| Compound | Case | Theory | Remark | Distance from O to its nearest bonded Al neighbour [Å] | Longest O–Al bond length [Å] | O–Hf bond length to the adsorbate [Å] | H···acceptor distance of the hydrogen bond accepted from O [Å] |
|---|---|---|---|---|---|---|---|
| hydroxylated (0001) surface of α-Al2O3 with a bridging OH density of 15.3 nm⁻² | surface O atom (bonded to 2 Al, and to Hf of the adsorbate; accepting an H bond from O; 0.1 Å above the adsorbate-free surface's top heavy atom; one of 2 alike) beside the adsorbed product of the step O-H* + O-Hf(OH)3* → (O)2Hf(OH)2* + H2O (earlier: HfCl4 binds at O-H and loses Cl as HCl, then H2O replaces the grafted group's Cl with OH, releasing HCl (three times)), coverage 0.73 × 10¹⁴ cm⁻² | r²SCAN+rVV10 | the product may have lower forms | 1.79 | 2.04 | 1.95 | 2.23 |